Formula & System & Functional & ⟨d(Sn–host)⟩ for the bonds of Sn in the top atomic layer [angstrom] & Average Sn–host bond length for Sn in the second atomic layer [angstrom] & Mean Sn–host bond distance with Sn in the 3rd atomic layer [angstrom] & Average Sn–host bond length in the fourth layer [angstrom] & Average Sn–host bond length for Sn in the sixth atomic layer [angstrom] \\
\hline
bare AlAs(110) surface & neutral Sn atom on Al's site, surface supercell of 1.36 nm² & r2SCAN+rVV10 & 2.64 & 2.62 & 2.61 & 2.60 & 2.61 \\